Simulation summary

| Crystal | Case | Method | Remark | Result |
|---|---|---|---|---|
| Cl-substituted α-Ga₂O₃ (R-3c) ([Cl] = 2.6×10²¹ cm⁻³, 4.17% of O sites) | periodic array of neutral dopants, at the undoped r2SCAN lattice, no spin-orbit coupling | TASK on r²SCAN geometries | the same calculation in HSE06 missed its lab check | optical effective mass for E ∥ c (pure host, rigid bands, equal electron count) 0.567 m0; optical effective mass perpendicular to the c axis (undoped host, rigid bands, same electron concentration) 0.526 m0 |
| Zn₂SnO₄ (P₄₁₂₂) doped to 1.5×10²¹ cm⁻³ with Ti on the Zn sublattice (6.25% of sites) | periodic array of neutral dopants, site beside 6 O, at the undoped r2SCAN lattice, site symmetry 2, no spin-orbit coupling | r2SCAN | the same calculation in HSE06 missed its lab check | optical effective mass for E ∥ c (pure host, rigid bands, equal electron count) 0.465 m0; optical effective mass perpendicular to the c axis (undoped host, rigid bands, same electron concentration) 0.474 m0 |
| Se_P-doped InAlP₂ (P-4m2) at 6.25% site fraction, 1.4×10²¹ Se/cm³ | ordered alloy, periodic array of neutral dopants, at the undoped r2SCAN lattice, no spin-orbit coupling | TASK on r²SCAN geometries | the same calculation in HSE06 missed its lab check | optical effective mass for E ∥ c (pure host, rigid bands, equal electron count) 0.381 m0; optical effective mass perpendicular to the c axis (undoped host, rigid bands, same electron concentration) 0.504 m0 |
| Zn₂SnO₄ (P₄₁₂₂) doped to 1.5×10²¹ cm⁻³ with W on the Sn sublattice (12.5% of sites) | periodic array of neutral dopants, at the undoped r2SCAN lattice, no spin-orbit coupling | r2SCAN | the same calculation in HSE06 missed its lab check; dopant states pin the Fermi level, so the carrier count is an estimate | optical effective mass for E ∥ c (pure host, rigid bands, equal electron count) 0.337 m0; optical effective mass perpendicular to the c axis (undoped host, rigid bands, same electron concentration) 0.332 m0 |
| InGaZnO₄ in the R3m structure with 11.1% Re occupancy of the Zn positions (dopant density 1.4×10²¹ cm⁻³) | crystal with Ga and Zn in separate layers, periodic array of neutral dopants, at the undoped r2SCAN lattice, site symmetry 1, no spin-orbit coupling | LAK on r²SCAN geometries | the same calculation in HSE06 missed its lab check; another form is close in energy, and other methods may prefer it | optical effective mass for E ∥ c (pure host, rigid bands, equal electron count) 0.518 m0; optical effective mass perpendicular to the c axis (undoped host, rigid bands, same electron concentration) 0.444 m0 |
| selenium-doped GaAlAs₂ (P-4m2) with [Se_As] = 1.4×10²¹ cm⁻³ (6.25% of that sublattice) | ordered alloy, periodic array of neutral dopants, at the undoped r2SCAN lattice, no spin-orbit coupling | TASK on r²SCAN geometries | the same calculation in HSE06 missed its lab check | optical effective mass for E ∥ c (pure host, rigid bands, equal electron count) 0.422 m0; optical effective mass perpendicular to the c axis (undoped host, rigid bands, same electron concentration) 0.364 m0 |
| Br-doped InGaZnO₄ (R3m, 1.56% of O sites, 7.7×10²⁰ cm⁻³) | crystal with Ga and Zn in separate layers, periodic array of neutral dopants, site beside 1 Ga and 3 Zn, at the undoped r2SCAN lattice, no spin-orbit coupling | r2SCAN | the same calculation in HSE06 missed its lab check | optical effective mass for E ∥ c (pure host, rigid bands, equal electron count) 0.395 m0; optical effective mass perpendicular to the c axis (undoped host, rigid bands, same electron concentration) 0.389 m0 |
| rutile GeO2 (P42/mnm) with W on 2.08% of the Ge sites (7.5×10²⁰ cm⁻³) | periodic array of neutral dopants, at the undoped r2SCAN lattice, site symmetry mmm, no spin-orbit coupling | r2SCAN | the same calculation in HSE06 missed its lab check; another form is close in energy, and other methods may prefer it; dopant states pin the Fermi level, so the carrier count is an estimate | optical effective mass for E ∥ c (pure host, rigid bands, equal electron count) 0.258 m0; optical effective mass perpendicular to the c axis (undoped host, rigid bands, same electron concentration) 0.325 m0 |
| Zn2SnO4 (P4122) with Cl on 6.25% of the O sites (3.1×10²¹ cm⁻³) | periodic array of neutral dopants, site beside 3 Zn and 1 Sn, at the undoped r2SCAN lattice, no spin-orbit coupling | TASK on r²SCAN geometries | the same calculation in HSE06 missed its lab check | optical effective mass for E ∥ c (pure host, rigid bands, equal electron count) 0.599 m0; optical effective mass perpendicular to the c axis (undoped host, rigid bands, same electron concentration) 0.630 m0 |
| beryllium-doped InAlP₂ (P-4m2) with [Be_In] = 1.4×10²¹ cm⁻³ (12.5% of that sublattice) | ordered alloy, periodic array of neutral dopants, at the undoped r2SCAN lattice, no spin-orbit coupling | r2SCAN | the same calculation in HSE06 missed its lab check | hole optical effective mass along c from the rigid bands of the pristine host at equal carrier density 0.723 m0; Drude optical mass transverse to c for the rigid valence bands of the undoped host with the same number of holes 0.680 m0 |
| 2H-stacked WS₂ (P63/mmc) in which antimony substitutes for 1% of the sulfur atoms (impurity density 3.7×10²⁰ cm⁻³) | bulk layered crystal, periodic array of neutral dopants, at the undoped r2SCAN+rVV10 lattice, no spin-orbit coupling | LAK on r²SCAN+rVV10 geometries | the same calculation in HSE06 missed its lab check | hole optical effective mass along c from the rigid bands of the pristine host at equal carrier density 0.753 m0; Drude optical mass transverse to c for the rigid valence bands of the undoped host with the same number of holes 0.665 m0 |
| beryllium-doped InAlP₂ (P-4m2) with [Be_Al] = 1.4×10²¹ cm⁻³ (12.5% of that sublattice) | ordered alloy, periodic array of neutral dopants, at the undoped r2SCAN lattice, no spin-orbit coupling | HSE06 on r²SCAN geometries | this method missed its lab check | hole optical effective mass along c from the rigid bands of the pristine host at equal carrier density 0.690 m0; Drude optical mass transverse to c for the rigid valence bands of the undoped host with the same number of holes 0.656 m0 |